{"compound": "rhombohedral Rh8MgLa3", "space_group": "#160", "method": "r²SCAN", "intraband plasma frequency [eV]": 3.44, "root-mean-square Fermi velocity [×10⁵ m/s]": 3.85, "ρλ [×10⁻¹⁶ Ω m²]": 16.8, "lowest plasma frequency ω_p [eV]": 3.07, "maximum Drude plasma frequency [eV]": 3.61, "ρλ product along the best axis [×10⁻¹⁶ Ω m²]": 15.3}
{"compound": "VMoCr14", "space_group": "Cmmm", "method": "r²SCAN", "V-3d N(E_F) per eV per V atom": 0.35, "Mo-4d N(E_F) per eV per Mo atom": 0.17, "Cr-3d N(E_F) per eV per Cr atom": 0.098}
{"compound": "tetragonal Ni9Ge2S2", "space_group": "#119", "method": "r²SCAN", "interband ε_2 at 3 eV": 8.7, "interband ε_2 at 5 eV": 5.8}
{"compound": "BiRh2Te3", "space_group": "P-3m1", "method": "r2SCAN+rVV10", "DOS(E_F) (with SOC) [per eV per atom]": 0.25}
{"compound": "monoclinic CuV2P3O12", "space_group": "#5", "method": "r2SCAN+U", "magnetization [T]": 0.11, "electron spin polarisation at ε_F [%]": 100}
{"compound": "Ac2ReO5", "space_group": "I4/m", "method": "r²SCAN", "average Bader volume per Ac atom [Å^3]": 21.6, "average Bader volume per Re atom [Å^3]": 13.7, "average Bader volume per O atom [Å^3]": 14.8}
{"compound": "orthorhombic AuSc2Si3", "space_group": "#69", "method": "r²SCAN", "bare conduction-electron plasma energy E_p [eV]": 2.83, "unscreened plasma energy (minimum over polarisation directions) [eV]": 2.65, "lowest plasmon energy [eV]": 16.39, "fraction of incident sunlight absorbed by an opaque specimen [%]": 47, "visible light transmittance of a 10 nm film [%]": 21, "spectral width of the indefinite-permittivity range [eV]": 0.00}
{"compound": "monoclinic BiRhCa4", "space_group": "#15", "method": "r²SCAN", "DOS(E_F) (with SOC) [per eV per atom]": 0.40}